LDA gives Ti2SnN (P63/mmc) a calculated band gap of 0.0 eV.

HSE12s gives a neutral zinc-on-titanium antisite (site 2 of 4) in Ti-Zn-In compound Ti9ZnIn2 (#123) (24-atom host supercell) a density of states within about 0.4 eV of the Fermi level of 0.878 states/eV per atom.

PBEsol predicts that the (010) surface of francium zinc telluride Fr2Zn2Te3 (#12) (4.5-Å-thick slab) (remark: doubtful: the cells may differ in a second way, such as a distortion that only some of them made, so their differences needn't come from the stated change) has an electron affinity of 2.3 eV.

AM05 predicts that rhombohedral Ni3C has a density of states within about 0.4 eV of the Fermi level of 0.638 states/eV per atom.

r²SCAN predicts that the Zn-Ga-Al compound Zn2Ga3Al3 (#12) has a density of states within about 0.4 eV of the Fermi level of 0.319 states/eV per atom.

r²SCAN predicts that the ruthenium nickel silicide RuNi4Si10 (#12) has a lattice constant a of 6.615 Å, a lattice constant b of 3.825 Å and a lattice constant c of 15.96 Å.

SCAN predicts that a thallium substitutional on tin in a sheet of SnPS3 (16.7% Tl doping) has a work function of 5.8 eV.

HSE06 gives a neutral oxygen vacancy (site 1 of 4) in NbCaSi2O7 (#5) (33-atom simulation cell, with respect to the elemental phases) (remark: doubtful: it includes the strain energy of another functional's geometry) a formation energy of 5.9 eV.

r²SCAN gives the (010) surface of Ag2SiTe3 (Cmc21) (11.4 Å film) an electron affinity of 4.2 eV.

r²SCAN gives a cobalt substitutional on platinum in Fe-Pt-Pd-Ni compound Fe5Pt2PdNi2 (#123) (12.5% Co doping) a lattice constant a of 2.662 Å, a lattice constant c of 17.96 Å, a mean distance from the doped site to its 12 nearest neighbours of 2.622 Å and a change in volume per atom of -1.030 %.

r²SCAN gives the (10-11) surface of scandium selenide Sc2Se (#194) (8.9-Å-thick slab) a mean distance to the nearest neighbour of 2.676 Å, a distance between the film's outermost nuclei of 7.481 Å and a shortest distance between two atoms of 2.612 Å.

LDA gives a scandium substitutional on ruthenium in B2 RuSi (1/16 substitution) (remark: doubtful: it includes the strain energy of another functional's geometry) a substitution energy of 1.9 eV.